We ran r²SCAN on CdAgPO4 in No. 82 and found that its lowest optical phonon frequency at Γ (imaginary shown as negative) is 55.20 cm^-1, its mean electronic dielectric constant ε_∞ is 2.963, its long-wavelength refractive index n_∞ averaged over polarisation directions is 1.721 and its extraordinary minus ordinary refractive index is -0.033.
When GaCo2Y3 in No. 123 (biaxially strained by -1.5% in the (001) plane) is calculated with HSE06, the lowest optical phonon frequency at Γ (imaginary shown as negative) is 87.23 cm^-1.
When BiSr2Br2 in No. 139 is calculated with HSE06, the lowest optical phonon frequency at Γ (imaginary shown as negative) is 19.42 cm^-1.
We ran Stillinger-Weber (force field) on ZnCdS2 in No. 31 and found that its lowest optical phonon frequency at Γ (imaginary shown as negative) is 92.25 cm^-1.
We ran r²SCAN on VCsTe2 in No. 15 and found that its lowest optical phonon frequency at Γ (imaginary shown as negative) is 28.00 cm^-1.
We ran PBEsol on Z-phase CrTaN (+1.5% (001) biaxial strain, out-of-plane dimension fixed) and found that its lowest optical phonon frequency at Γ (imaginary shown as negative) is 104.1 cm^-1.
We ran PBEsol on AuCuBa2 in No. 194 (ε_[1-100] = +1.5%, uniaxial) and found that its lowest optical phonon frequency at Γ (imaginary shown as negative) is 11.73 cm^-1.
We ran PET-OMat-S (machine-learned potential) on SnLa2Se in No. 166 and found that its lowest optical phonon frequency at Γ (imaginary shown as negative) is 89.32 cm^-1.
We ran PET-OMAD-S (machine-learned potential) on HfSeH2 in No. 31 (+2% strain along the [100] axis, no transverse cell relaxation) and found that its lowest optical phonon frequency at Γ (imaginary shown as negative) is 91.99 cm^-1.
When GeNb2GaSb2 in No. 115 is calculated with rev-vdW-DF2 (remark: doubtful: the pseudopotential, basis or grid may have caused an error), the lowest optical phonon frequency at Γ (imaginary shown as negative) is 80.75 cm^-1.
When SbAsS3 in No. 31 is calculated with rVV10, the lowest optical phonon frequency at Γ (imaginary shown as negative) is -50.11 cm^-1.
When V3Se in No. 223 (in the Nb3Se lattice) is calculated with PBEsol, the lowest optical phonon frequency at Γ (imaginary shown as negative) is 52.15 cm^-1.
We ran PBEsol on ZnPb2SeS2 in No. 15 (in the Pb2SnSeS2 lattice) and found that its lowest optical phonon frequency at Γ (imaginary shown as negative) is -137.8 cm^-1.
When MoVSi3Ge in No. 8 (biaxially strained by +3% in the (100) plane) is calculated with PBEsol, the lowest optical phonon frequency at Γ (imaginary shown as negative) is 166.0 cm^-1.
We ran r2SCAN+D3(BJ)-ATM on thortveitite (scandium disilicate) (+3% (100) biaxial strain, out-of-plane dimension fixed) and found that its lowest optical phonon frequency at Γ (imaginary shown as negative) is 146.0 cm^-1, its mean electronic dielectric constant ε_∞ is 3.340 and its long-wavelength refractive index n_∞ averaged over polarisation directions is 1.828. In experiments on unstrained Sc2Si2O7 (thortveitite, C2/m), the refractive index is 1.756 (single crystal, at 589 nm, least principal value).
We ran HSE06 on Sr2RuAlO6 in Fm-3m (remark: not the ground state) and found that its lowest optical phonon frequency at Γ (imaginary shown as negative) is 31.16 cm^-1.